First-principles data

orthorhombic Ni3O4 (#65), neutral O vacancy (VO) (5-fold site), periodic cell with 28 atoms | DFT-PBEsol (remark: doubtful) | density of electronic states g(E) within roughly 0.4 eV on either side of the Fermi level 0.505 states/eV per atom | net μ_spin per cell 0.083 Bohr magnetons | largest single-site spin moment (m_max) 1.254 Bohr magnetons